Calculated properties

Task: estimate the LAK on r²SCAN geometries result for an In atom (bonded to 5 O at 2.10 to 2.17 Å) in a-InGaZnO4 cooled at a rate of 270 × 10¹² K/s (quenched structure 1, no defects) (remark: such values missed their lab check, which had only other elements; a learned potential made the glass; the sign means little, as η is near 1).
Answer: nuclear quadrupole interaction constant C_Q(¹¹⁵In) -141 MHz